{"formula": "In2B4As3Sb3", "sg": "P3m1", "xc": "HSE06 hybrid DFT", "atomic volume [Å3/atom]": 20.3}